Simulation summary

[PBE0@PBE] Sn2ZrPtS4Se4, two-dimensional (2D) nanosheet, +3% uniaxial strain in its plane, at right angles to a shortest lattice vector: ionization potential (IP) = 6.71 eV
[PBE+D3] BiSbS3, sheet: ionization potential (IP) = 6.06 eV
[r2SCAN] WMoO6, two-dimensional (2D) nanosheet (remark: doubtful): ionization potential (IP) = 9.10 eV
[WC] BiAsTa2O4S4, sheet (remark: doubtful): ionization potential (IP) = 6.28 eV